Al2SbAs (space group R3m) by a fit to the RPA's screening (on r2SCAN's bands) -> screening wave vector 1.15 Å⁻¹
(101)-oriented orthorhombic YF3 surface (space group No. 62) by DFT-r2SCAN -> surface formation energy 0.65 J/m²